Simulation summary

Calculations on CrMnAlSb (space group P21) with PBE yield a DOS near EF (about ±0.2 eV) of 0.719 states/eV per atom, a spin polarization near EF of 2.81 % and a max. atomic spin moment ms of 2.075 Bohr magnetons.
With PBE, we obtain for a slab cut parallel to the (100) plane of Mn2AlSb (thickness: approx. 10 Å, indexing: ordered cell, substitution: As for outermost Sb) a DOS near EF (about ±0.2 eV) of 0.654 states/eV per atom, a spin polarization near EF of -30.69 % and a max. atomic spin moment ms of 3.287 Bohr magnetons.
With PBE, we obtain for the (110) surface plane of Ba3Sr (space group Fm-3m, no. 225) (6.8 Å thick film) a DOS near EF (about ±0.2 eV) of 1.460 states/eV per atom.
With RPBE, we obtain for body-centered cubic Tl (remark: doubtful) a DOS near EF (about ±0.2 eV) of 0.477 states/eV per atom.
Calculations on Zr2CS MAX phase (space group P63/mmc) with PBEsol yield a DOS near EF (about ±0.2 eV) of 0.194 states/eV per atom.
Calculations on the (100) surface plane of eta2-AlCu (6.0 Å thick film) with WC yield a DOS near EF (about ±0.2 eV) of 0.345 states/eV per atom.
Calculations on Nb2VCN2 (space group I4/mmm, no. 139) with PW91 yield a DOS near EF (about ±0.2 eV) of 0.570 states/eV per atom.
With PBE, we obtain for the (110) surface of rock-salt ZrN (space group Fm-3m) (4.8 Å film) a DOS near EF (about ±0.2 eV) of 0.597 states/eV per atom.
Calculations on the (001) surface plane of Fe4Co (space group C2/c, no. 15) (8.8 Å thick film) with PBEsol (remark: doubtful) yield a DOS near EF (about ±0.2 eV) of 1.806 states/eV per atom.
With PBE, we obtain for SnGe (space group Fmmm, no. 69) a DOS near EF (about ±0.2 eV) of 0.382 states/eV per atom and an average band velocity magnitude at EF of 9.080 10⁵ m/s.
Calculations on the (100) surface plane of MoGe2 (space group Pnma, no. 62) (6.3 Å thick film) with r2SCAN yield a DOS near EF (about ±0.2 eV) of 0.589 states/eV per atom.
Calculations on HgGeSb2 (space group R3m, no. 160) with r2SCAN yield a DOS near EF (about ±0.2 eV) of 0.295 states/eV per atom and an average band velocity magnitude at EF of 5.081 10⁵ m/s.
With PBEsol, we obtain for TiMoN2 (space group P-6m2) a DOS near EF (about ±0.2 eV) of 0.600 states/eV per atom and an average band velocity magnitude at EF of 2.564 10⁵ m/s.
Calculations on GeSiP2 (space group Cm, no. 8) with PBEsol yield a DOS near EF (about ±0.2 eV) of 0.194 states/eV per atom, an average band velocity magnitude at EF of 13.10 10⁵ m/s, a G_VRH of 64.44 GPa and a polycrystalline Young's modulus (Hill) of 158.5 GPa.
With PBE, we obtain for a sheet of HfZrSe3Te (space group Pm) (1 layer) (remark: doubtful) a DOS near EF (about ±0.2 eV) of 0.128 states/eV per atom.
With PBE, we obtain for the (110) surface plane of TiN (8.9 Å thick film) a DOS near EF (about ±0.2 eV) of 0.397 states/eV per atom.